4H-SiC in P63mc, no. 186, Si on the C site complexed with Ga on the Si site, 4H crystal, complex on hexagonal (h) silicon and cubic (k) carbon sites, Q = 0, electron spin 1/2, roughly Cs geometry | hybrid DFT (HSE06) | net unpaired spin on all carbon atoms combined: 0.38 electrons | net unpaired spin on all gallium atoms combined: 0.16 electrons | net unpaired spin on all silicon atoms combined: 0.47 electrons
gas-phase ligand exchange ScCp2Cl + Zn(C2H5)2 → Sc(C2H5)Cp2 + Zn(C2H5)Cl | collision-limit rate theory on ωB97M-V//ωB97X-D3(BJ) (remark: not checked against measurements; no saddle was found, and the real rate may be far lower) | log10 rate constant (upper bound, cm3 molecule-1 s-1, 100 °C, high-P limit): -18.7 | log10 rate constant (upper bound, cm3 molecule-1 s-1, 200 °C, high-P limit): -16.9 | log10 rate constant (upper bound, cm3 molecule-1 s-1, 300 °C, high-P limit): -15.7 | log10 rate constant (upper bound, cm3 molecule-1 s-1, 400 °C, high-P limit): -14.9
o-phase Hf0.5Zr0.5O2(100) on an amorphous SiO2 layer, O atom (bonded to 1 H at 0.96 Å and 1 Si at 1.65 Å with an angle of 115°; bonded to the added H; 1.3 Å into the amorphous SiO2 from the interface) at interstitial H (charge +1; 2.1 Å into the amorphous SiO2 from the interface) in a stack | HSE06 ΔSCF (remark: atoms' shifts narrowly missed their lab check; one small model of the interface; the alloy is an ordered stand-in; includes this model's interface dipole) | O 1s core-level shift from the average line within undefected orthorhombic-phase Hf0.5Zr0.5O2: 2.19 eV
amorphous In-Ga oxide (In:Ga = 1:5), Ga atom (bonded to 5 O; to 6 O without the defect; 2.36 Å from the defect) at an O vacancy with two H 4.2 and 7.2 Å away (charge +2; as one H on metal and a hydroxyl; the missing O was bonded to 3 Ga; the metals nearest to the vacant site are Ga at 1.9 Å, Ga at 2.2 Å, Ga at 2.3 Å, Ga at 3.0 Å and Ga at 3.0 Å) | LAK on r2SCAN geometries (remark: such values missed their lab check; a learned potential made the glass) | NQCC C_Q for Ga-71: -17.0 MHz
the reaction Rh(EtCp)(cod)* → Rh(cyclo[CCH2CH2CHCHCH2CH2CH])(EtCp)* + H* on Rh(211), cod: 1,5-cyclooctadiene | optB88-vdW//rev-vdW-DF2 (remark: the same calculation in rev-vdW-DF2 missed its lab check; an adsorbate's ring lies on the surface, and has nearly left its metal) | activation barrier relative to the adsorbed reactant: 0.55 eV
amorphous form of Ga2O3, O atom (bonded to 3 Ga; 2.79 Å from the defect) at an O vacancy (charge +2; the missing O was bonded to 3 Ga; nearest metals Ga at 1.9 Å, Ga at 2.2 Å, Ga at 2.9 Å, Ga at 3.0 Å and Ga at 3.2 Å) | LAK on r2SCAN geometries (remark: such values missed their lab check; a learned potential made the glass; includes a lasting rearrangement of the glass) | NQCC C_Q for ¹⁷O: 4.90 MHz
surface-hydroxylated m-HfO2(-111) (2.3 OH_t and 2.3 OH_br per nm²), S atom (bonded to O and Cl, and to O of the surface; accepting an H bond from O) of intact adsorbed SOCl2, adsorbed at an areal density of 0.76/nm² | r2SCAN+rVV10 (remark: partly dissociated, with a bond stretched by over 18%; at best metastable, as a reacted form is lower) | r(S-O): 1.45 Å | r(S-Cl): 2.33 Å | adsorbate–surface S–O bond length: 1.62 Å | H···A hydrogen-bond length (accepted from O): 2.60 Å | Δz above the uppermost heavy atom of the adsorbate-free surface: 0.9 Å
the reaction Ir(CH2CHCH2)3* + O* → Ir(CH2CHCH2)2(CH2CCH2)* + OH* on Ir(111) precovered with 5.0 O per nm², 1.61 nm² cell | rev-vdW-DF2 (remark: this method missed its lab check on clean surfaces' barriers) | transition-state energy relative to the separately adsorbed reactants: 0.90 eV
alpha-Al2O3, C on the O site complexed with C on the O site, charge 0, spin 1, about C1 symmetry, nucleus: Al with 5 O at 1.86 to 2.06 Å, 3.28 Å from the atom with the most spin | hybrid DFT (HSE06) (remark: the isotropic part lacks core polarization) | smallest-magnitude principal component of A(²⁷Al): 26.3 MHz | aluminum-27 A-tensor principal value ranked second by magnitude: 26.4 MHz | largest-magnitude principal value of the ²⁷Al hyperfine tensor: 38.6 MHz
Si in Fd-3m, no. 227, interstitial Ge at the perfect 60° dislocation, Burgers vector 1/2⟨110⟩, line along ⟨110⟩, glide plane (111), core structure: glide set, with a 5/7 ring and its core atoms paired along the line, one defect per 15.4 Å of line | HSE06 on r2SCAN geometries (remark: the same calculation in r2SCAN missed its lab check) | dislocation binding energy with the Fermi level at the middle of the band gap, positive if attractive, defect charge +2 in the bulk and 0 at the dislocation core: 2.33 eV | E_b to the dislocation (q = 0, E_b > 0 attractive): 2.43 eV
Zn2SnO4 in P4122, P on Sn's site | r2SCAN with HSE06 band edges + a hydrogenic model with r2SCAN's band mass (remark: the host's gap may be too narrow; this method missed its lab check) | E(+1/0) - E_VBM: 3.24 eV | E_CBM - E(+1/0): 0.03 eV
amorphous indium-gallium oxide (2:1 In:Ga), O atom (bonded to 4 In; 2.86 Å from the defect) at interstitial H (charge -1; as a hydroxyl; nearest metals In at 2.6 Å, In at 2.6 Å, Ga at 2.8 Å, Ga at 2.9 Å and In at 2.9 Å) | HSE06 on r2SCAN geometries (remark: such values missed their lab check; a learned potential made the glass; it may ionize in a larger cell; metals trap two of the electrons, and in HSE06 such forms are almost never as stable as charge +1; includes a lasting rearrangement of the glass) | NQCC C_Q for ¹⁷O: 1.99 MHz